DFT results

Cs₂CoH₇ (#111) was studied in PET-OMat, harmonic (on a structure that the potential relaxed and DFT didn't), where its lowest optical phonon at Γ (negative if imaginary) by a learned potential equals -425 cm⁻¹, its highest phonon at Γ without the LO shift by a learned potential equals 2118 cm⁻¹, its lowest phonon among the waves that double the cell (negative if imaginary) by a learned potential equals -425 cm⁻¹, its most imaginary phonon (negative, or 0 if there is none) by a learned potential equals -425 cm⁻¹ and its top of the phonon spectrum by a learned potential equals 2119 cm⁻¹.
Within PET-MAD, harmonic (on a structure that the potential relaxed and DFT didn't), Zr8CuCd (P4/mmm) is found to have a lowest optical phonon at Γ (negative if imaginary) by a learned potential of 39 cm⁻¹, a highest phonon at Γ without the LO shift by a learned potential of 194 cm⁻¹, a lowest phonon among the waves that double the cell (negative if imaginary) by a learned potential of 20 cm⁻¹, a most imaginary phonon (negative, or 0 if there is none) by a learned potential of 0 cm⁻¹, a top of the phonon spectrum by a learned potential of 198 cm⁻¹ and a mean phonon frequency by a learned potential of 121 cm⁻¹.
Within PET-MAD, harmonic, on a structure that the potential relaxed and DFT didn't, KNi₄Be₂As₂ (#123) is found to have a lowest optical phonon at Γ (negative if imaginary) by a learned potential of 103 cm⁻¹, a highest phonon at Γ without the LO shift by a learned potential of 492 cm⁻¹, a lowest phonon among the waves that double the cell (negative if imaginary) by a learned potential of 31 cm⁻¹, a most imaginary phonon (negative, or 0 if there is none) by a learned potential of 0 cm⁻¹, a top of the phonon spectrum by a learned potential of 499 cm⁻¹ and a mean phonon frequency by a learned potential of 239 cm⁻¹.
Within a learned potential, harmonic, on a structure that the potential relaxed and DFT didn't, LiTlHgSe₂ (#119) (element: Tl) is found to have a lowest optical phonon at Γ (negative if imaginary) by a learned potential of 25 cm⁻¹, a highest phonon at Γ without the LO shift by a learned potential of 312 cm⁻¹, a lowest phonon among the waves that double the cell (negative if imaginary) by a learned potential of 16 cm⁻¹, a most imaginary phonon (negative, or 0 if there is none) by a learned potential of 0 cm⁻¹, a top of the phonon spectrum by a learned potential of 336 cm⁻¹ and a mean phonon frequency by a learned potential of 126 cm⁻¹.